Computed values

1. YSc2In3N6 (space group P3m1): PBEsol volume 12.4 Å³/atom
2. LaNdO3 (space group P3m1, no. 156): PBE lattice constant a 3.873 Å, lattice constant c 6.155 Å, density 6.879 g/cm³, mean distance to the nearest neighbour 2.398 Å
3. Ga2TeSe (space group P-6m2), +1.6% uniaxial strain along [1-100]: PBE+D3(BJ) volume 27.5 Å³/atom
4. VTaMoC3 (space group P3m1, no. 156): SevenNet-l3i5 (machine-learned potential) lowest optical phonon at the zone centre (negative if imaginary) 73.44 cm⁻¹